DFT results

With PET-MAD-S 1.6 (machine-learned potential), we obtain for neutral antisite Al on the Ga sublattice in ordered Zr3Ga0.5Al0.5 (P-6m2) (relative to the pure elements, supercell of 48 atoms) a defect formation enthalpy ΔH_f of 0.12 eV.